Simulation summary

| crystal | symmetry | system | experimental value | functional | result |
|---|---|---|---|---|---|
| Be$_{3}$Zn$_{10}$Te$_{13}$ | R3 | - | - | r2SCAN+rVV10 | theoretical density 5.58 g/cm^3; energy above the lowest-energy combination of other phases 7 meV atom⁻¹; atomisation energy per atom 2.84 eV atom⁻¹ |
| Ir$_{2}$MnO$_{5}$ | C2/m | - | - | r2SCAN+U | theoretical density 9.70 g/cm^3; energy above the lowest-energy combination of other phases 67 meV atom⁻¹; electronic density of states at the Fermi level N(E$_{F}$) 0.36 per eV per atom |
| ZrAs2O5 | P2/c | - | - | r2SCAN+rVV10 | theoretical density 4.77 g/cm^3; energy above the lowest-energy combination of other phases 64 meV atom⁻¹; atomisation energy per atom 5.47 eV atom⁻¹ |
| RuAcO$_{3}$ | Pm$\bar{3}$m | - | - | r²SCAN | theoretical density 9.66 g/cm^3; energy above the lowest-energy combination of other phases 125 meV atom⁻¹; atomisation energy per atom 5.97 eV atom⁻¹; electronic density of states at the Fermi level N(E$_{F}$) 0.45 per eV per atom |
| PtCsFrSb$_{2}$ | Cmcm | - | - | r2SCAN+rVV10 | theoretical density 6.76 g/cm^3; energy above the lowest-energy combination of other phases -7 meV atom⁻¹ |
| Ga$_{2}$Ni$_{3}$Ge | Pnma | - | - | r²SCAN | theoretical density 8.16 g/cm^3; energy above the lowest-energy combination of other phases 88 meV atom⁻¹; atomisation energy per atom 4.19 eV atom⁻¹; electronic density of states at the Fermi level N(E$_{F}$) 0.40 per eV per atom |
| manganese disulfide (MnS$_{2}$) | Pnnm | no spin | MnS2 (hauerite, Pa-3): density = 3.48 g/cm³ (from X-ray cell) | r2SCAN+rVV10 | theoretical density 4.85 g/cm^3; atomisation energy per atom 3.71 eV atom⁻¹; electronic density of states at the Fermi level N(E$_{F}$) 1.278 per eV per atom |
| TiNi$_{3}$Te$_{5}$ | P6$_{3}$mc | - | - | r2SCAN+rVV10 | theoretical density 7.76 g/cm^3; energy above the lowest-energy combination of other phases 108 meV atom⁻¹; atomisation energy per atom 3.89 eV atom⁻¹; electronic density of states at the Fermi level N(E$_{F}$) 0.57 per eV per atom |
| MoZn$_{4}$N$_{4}$ | P$\bar{4}$2$_{1}$m | - | - | r²SCAN | theoretical density 6.15 g/cm^3; energy above the lowest-energy combination of other phases 49 meV atom⁻¹; atomisation energy per atom 3.68 eV atom⁻¹; electronic density of states at the Fermi level N(E$_{F}$) 0.05 per eV per atom |
| NbAgSrO$_{4}$ | P$\bar{6}$c2 | - | - | r²SCAN | theoretical density 5.17 g/cm^3; energy above the lowest-energy combination of other phases 115 meV atom⁻¹; atomisation energy per atom 5.64 eV atom⁻¹ |
| V$_{3}$FeZn$_{2}$O$_{11}$ | P$\bar{1}$ | - | - | r2SCAN+U | theoretical density 4.13 g/cm^3 |
| ordered BaTe$_{0.2}$S$_{0.8}$ | R$\bar{3}$m | - | - | r2SCAN+rVV10 | theoretical density 4.52 g/cm^3; energy above the lowest-energy combination of other phases 20 meV atom⁻¹; atomisation energy per atom 4.94 eV atom⁻¹ |